First-principles data

r²SCAN on HSE06 geometries run on baddeleyite-type hafnium dioxide, Ti on the Hf site paired with Mg on the Hf site, charge -1, spin 1/2, about C1 symmetry, nucleus: O with 1 Mg at 2.16 Å and 2 Hf at 2.17 to 2.23 Å, with the most spin (remark: this charge is never the stable one) finished: quadrupole coupling eQVzz/h of ¹⁷O = -13.0 MHz, net spin on the atom (in its Voronoi cell) = 0.758 electrons
DFT-LDA run on polar orthorhombic (Pca21) ZrO2 with uncompensated vacancies on 1.56% of the O sites, (001) film at -2% biaxial strain, Zr32O63 cell, uniform polarization reversal with the polar and spacer layers swapping roles (remark: not checked against measurements) finished: switching barrier = 37.0 meV per formula unit, energy of the reversed state relative to the start, with the dopants left in place = 3.9 meV per formula unit, spontaneous polarization (half the charge switched along c) = 62.6 μC/cm²